Within PBEsol (partly with r2SCAN force constants) + T-matrix and Boltzmann transport, a Sn substitutional on Zn in ZnInGaO4 (R3m) (ordered structure, charge state +2, phonon-carrier scattering neglected, directionally averaged) (remark: the same calculation in r2SCAN missed its lab check on dopants that give free carriers; the defect's scattering is probably a little low; the real, disordered material conducts heat much less well) is found to have a defect density required to reduce the lattice thermal conductivity by 10% at room temperature of 7.5e+19 cm^-3. the gas-phase ion-pair formation e⁻ + FeCpH(CO)2 → FeCpH(CO)⁻ + CO⁺ + e⁻ was studied in B2GP-PLYP-D3(BJ)//ωB97X-D3(BJ) (remark: not checked against measurements; spin-contaminated), where its reaction threshold energy from thermochemistry at 0 K equals 15.12 eV. Within r2SCAN+rVV10 on rev-vdW-DF2 geometries, an ordered monolayer of the thiol C12H10S (R-SH → RS* + ½ H2, R = biphenyl-4-yl) on (0001) face of bare ruthenium (remark: not checked against measurements; a small difference, which magnifies errors) is found to have an energy change per molecule added on taking the packing density from 3.17 to 3.97 per nm² (negative if energy is released) of -3.2 eV and an energy change per molecule added on taking the packing density from 3.97 to 4.54 per nm² (negative if energy is released) of -2.2 eV. AlCl3 on a (2×1)-O overlayer at threefold hollows on Mo(110), θ_O = 1/2 ML (adsorbed as the whole molecule, 0.89 per square nanometre) was studied in rev-vdW-DF2 (remark: not checked against measurements; counts from the monomer, though the vapour can be largely dimers; at best metastable, as a reacted form is lower in r2SCAN+rVV10), where its E_ad (negative values indicate attraction to the surface) equals -1.94 eV. an isolated neutral Ag–Hg atom pair (lowest electronic state found, relative to the separated-atom limit) was studied in scalar-relativistic ωB97M-V (remark: not checked against measurements), where its V(r = 1.5 Å) equals 38.73 eV, its V(r = 1.6 Å) equals 25.19 eV, its V(r = 1.8 Å) equals 10.35 eV, its V(r = 2 Å) equals 3.953 eV, its V(r = 2.2 Å) equals 1.260 eV and its V(r = 2.4 Å) equals 0.187 eV. A surface Al atom (bonded to 6 Ru and 4 Al, and to Cl of the adsorbate; level with the adsorbate-free surface's top heavy atom) beside reacted SiH3Cl (split into SiH (on Ru), 2 × H (on Ru) and Cl (on Al and Ru)) on bare RuAl (110) substrate (at a coverage of 1.00/nm²) was studied in r2SCAN ΔSCF on r2SCAN+rVV10 geometries (remark: its lab check passed, but had no case like this; other products may be lower), where its Al 2p3/2 binding energy shift relative to the substrate peak equals 1.02 eV, its initial-state part of BE(Al 2p3/2) − BE(substrate Al 2p3/2) equals 1.04 eV and its Al 2p3/2 XPS shift due to final-state effects, measured from the substrate's own peak equals -0.02 eV. Within optB88-vdW//rev-vdW-DF2, an adlayer of atomic N on Al-terminated θ-CuAl2(001) (1.46 nm² cell) (remark: not checked against measurements; the surface itself rearranges; lies above a mixture of thinner and denser layers in rev-vdW-DF2) is found to have an average formation energy per adsorbate at a coverage of 2.7 nm⁻², relative to gas-phase N2 of -1.81 eV, an average formation energy per adsorbate at a coverage of 5.5 nm⁻², relative to gas-phase N2 of -1.85 eV, an average formation energy per adsorbate at a coverage of 8.2 nm⁻², relative to gas-phase N2 of -1.92 eV, an average formation energy per adsorbate at a coverage of 11.6 nm⁻², relative to gas-phase N2 of -1.81 eV, an average formation energy per adsorbate at a coverage of 12.3 nm⁻², relative to gas-phase N2 of -1.72 eV and an average formation energy per adsorbate at a coverage of 13.0 nm⁻², relative to gas-phase N2 of -1.69 eV. Within scalar-relativistic Hartree-Fock, an isolated pair of neutral Ar and Rb atoms (lowest electronic state found, relative to the separate atoms) (remark: not checked against measurements) is found to have a V(r = 1.1 Å) of 101.2 eV, a V(r = 1.2 Å) of 72.92 eV, a V(r = 1.3 Å) of 53.64 eV, a V(r = 1.4 Å) of 40.24 eV, a V(r = 1.5 Å) of 30.00 eV and a V(r = 1.6 Å) of 22.26 eV. Within B2GP-PLYP-D3(BJ)//ωB97X-D3(BJ), the gas-phase dissociative ionization e⁻ + Co(MeCp)(CO)2 → Co(CO)2⁺ + MeCp + 2 e⁻ (remark: not checked against measurements) is found to have a reaction threshold energy from thermochemistry at 0 K of 11.61 eV. Within r2SCAN-D4//ωB97X-D3(BJ), the gas-phase dissociation AlMe2(NMe3) → AlMe(NMe3) + CH3 (remark: not checked against measurements) is found to have a ΔE_diss(0 K) of 2.42 eV. the gas-phase dissociative electron attachment e⁻ + TaHF2 → TaHF + F⁻ was studied in B2GP-PLYP-D3(BJ)//ωB97X-D3(BJ) (remark: not checked against measurements; a ground state's spin is unsure), where its reaction threshold energy from thermochemistry at 0 K equals 3.62 eV. Within DFT (r2SCAN), an H atom (neighbours Zn at 1.59 Å (which has 3 O), Zn at 1.73 Å (4 O), Ga at 2.13 Å (3 O); nearest O at 2.43 and 2.59 Å) at an O vacancy holding one H (charge 0; as H on metal; the missing O was bonded to 1 Ga and 2 Zn; nearest metals Ga at 1.7 Å, Zn at 1.8 Å, Zn at 2.2 Å, Zn at 2.6 Å and Ga at 3.2 Å) in amorphous In-Ga-Zn-O (In:Ga:Zn = 1:3:6) (remark: not checked against measurements; a learned potential made the glass; this form is never the stable one in HSE06) is found to have an isotropic part of the ¹H hyperfine tensor of 216 MHz, a ¹H hyperfine interaction along the principal axis of weakest coupling of 212 MHz, a ¹H A-tensor principal value (middle by absolute value) of 214 MHz and a principal ¹H hyperfine coupling constant of greatest magnitude of 222 MHz.